DFT results

When O_i-Si_In in bixbyite In2O3 (charge +2, C1 symmetry) is calculated with PBEsol at r2SCAN's lattice, the bond length O-O (at the defect) is 1.376 Å and the mean distance from Si to 3 O neighbours (for the defect's Si) is 1.775 Å.